DFT results

Compound	Case	Functional	Remark	net Ni deposition per ALD cycle at 200 °C [atoms/nm²]	net Si deposition per ALD cycle at 200 °C [atoms/nm²]	net Ni deposition per ALD cycle at 300 °C [atoms/nm²]	net Si deposition per ALD cycle at 300 °C [atoms/nm²]	net Ni deposition per ALD cycle at 400 °C [atoms/nm²]	net Si deposition per ALD cycle at 400 °C [atoms/nm²]
thermally driven atomic layer deposition of Ni2Si via consecutive NiCl2, SiHCl3 and H2 doses on (100)-oriented, nickel-terminated δ-Ni2Si (unit cell with b < a < c)	doses: 10 Pa for 2 s then 100 Pa for 10 s then 100 Pa for 10 s, with 5 s purges	a mean-field microkinetic model on RPBE//rev-vdW-DF2 (worse than guessing on published processes)	this model missed its lab check; growth from the precursor alone may be false; saturation is unsure, as dense layers rebuild the surface; self-limited growth; the amount may depend on the film's assumed reach	3.5	1.2	6.8	3.2	1.7	0.64